{"compound": "amorphous SiO2 with 4.1 OH per nm²", "system": "band of the rock of CH3 bonded to C (mixed with the rock of CH3 bonded to N; one mode per cell) at the reacting site after the step (O)2Hf(NEtMe)2* + H2O → (O)2Hf(NEtMe)(OH)* + HNEtMe (earlier: Hf(NEtMe)4 binds at O-H and loses NEtMe as HNEtMe, then the grafted group loses NEtMe as HNEtMe to another O-H), 1.5 nm² cell", "method": "PBEsol", "remark": "not checked against measurements; one small patch, and a learned potential made the glass; the product may have lower forms; rough, from few k-points", "infrared intensity (per cell, summed over both in-plane directions) [km/mol]": 0.4}
{"compound": "hydroxylated α-Al2O3(0001), with 15.3 bridging OH per nm²", "system": "band of the antisymmetric C-H stretch of CH2 bonded to C and Si (mixed with the antisymmetric C-H stretch of CH3 bonded to C; one mode per cell) at the reacting site after the step O-H* + Si(nPr)Cl3 → O-Si(nPr)Cl2* + HCl, 1.4 nm² cell", "method": "rev-vdW-DF2", "remark": "not checked against measurements; the product may have lower forms", "infrared intensity (per cell, field normal to the surface) [km/mol]": 0.2}
{"compound": "NH2/NH-terminated β-Si3N4(10-10) (4.5 NH2 nm⁻², 4.5 NH nm⁻²)", "system": "band of the rock of CH3 bonded to N (the 2nd highest in wavenumber of 3 such; 3 modes per cell) at the reacting site after the step N-H* + Hf(NMe2)4 → N-Hf(NMe2)3* + HNMe2, simulation cell of 1.3 nm²", "method": "rev-vdW-DF2", "remark": "not checked against measurements; the product may have lower forms", "infrared intensity (per cell, field normal to the surface) [km/mol]": 6.2}
{"compound": "OH-covered monoclinic HfO2(-111) (2.3 terminal OH nm⁻², 2.3 bridging OH nm⁻²)", "system": "band of the bend of OH bonded to two Hf (the higher in wavenumber of 2 such; one mode per cell) at the reacting site before the step O-HfCl3* + H2O → O-HfCl2(OH)* + HCl (earlier: HfCl4 binds at O-H and loses Cl as HCl), simulation cell of 1.3 nm²", "method": "PBEsol", "remark": "not checked against measurements; rough, from few k-points", "infrared intensity (per cell, summed over both in-plane directions) [km/mol]": 230}
{"compound": "2×1-reconstructed (100) face of silicon with each row consisting of identically oriented NH2–Si–Si–H dimers", "system": "band of the bend of NH bonded to Mo and Si (the lower in wavenumber of 2 such; one mode per cell) at the reacting site after the step N-H* + MoO2Cl2 → N-MoO2Cl* + HCl, simulation cell of 1.2 nm²", "method": "PBEsol", "remark": "not checked against measurements; the product may have lower forms", "infrared intensity (per cell, field normal to the surface) [km/mol]": 0.4}
{"compound": "a-InGaZnO4 (6.9 OH/nm²)", "system": "band of the bend of OH bonded to Ga and In (the lower in wavenumber of 2 such; one mode per cell) at the reacting site after the step O-ZrCl3* + H2O → O-ZrCl2(OH)* + HCl (earlier: ZrCl4 binds at O-H and loses Cl as HCl), simulation cell of 1.2 nm²", "method": "rev-vdW-DF2", "remark": "not checked against measurements; one small patch, and a learned potential made the glass; other bonds also changed, which the equation doesn't show; the product may have lower forms", "infrared intensity (per cell, field normal to the surface) [km/mol]": 0.0}
{"compound": "bare Ru(0001)", "system": "band of the C-H stretch of CH bonded to two C and N (2 modes per cell) at the reacting site after the step SiH3(NiPr2) → SiH3* + NiPr2*, 1.0 nm² cell", "method": "rev-vdW-DF2", "remark": "not checked against measurements; the product may have lower forms", "infrared intensity (per cell, field normal to the surface) [km/mol]": 34}
{"compound": "bare Mo(110)", "system": "band of the rock of NH2 bonded to Mo and N (mixed with the twist of NH2 bonded to Mo and N; bend of NH bonded to two Mo and N; one mode per cell) at the reacting site after the step N2H4 → NHNH2* + H* (N2H4 dissociates at a bond to H), 1.1 nm² cell", "method": "rev-vdW-DF2", "remark": "not checked against measurements; the product may have lower forms", "infrared intensity (per cell, field normal to the surface) [km/mol]": 0.0}